Calculated properties

Calculations on Ce2ZrO6 [Immm, no. 71] (+0.5% (100) biaxial strain) with GGA-PBE (remark: doubtful) yield a reciprocal of the direction-averaged inverse hole effective mass of 1.591 m_e.

With GGA-PBEsol, we obtain for Ba2SrSeO6 [R-3, no. 148] (remark: doubtful) a reciprocal of the direction-averaged inverse hole effective mass of 1.897 m_e.